Computed values

V5MnSi2 (P-4m2, No. 115), Vac_V^× (site 2 of 2), supercell of 32 atoms; DFT-PBEsol (remark: doubtful: the average over energy may be far from the value at the Fermi level itself, and can even change the other way); N(E) within ~0.4 eV of EF 0.826 states/eV per atom
K3OBr(100) (P4/mbm, No. 127), 18.2 Å thick film; HISS; calculated direct band gap 1.981 eV
HgTl4S2 (P-1), (100) surface, 7.8 Å film; HISS+SOC; conduction band minimum below the vacuum level 3.46 eV
Sc2Au2Zn3 (C2/m, No. 12); DFT-HSE06; calculated electronic band gap 0.00 eV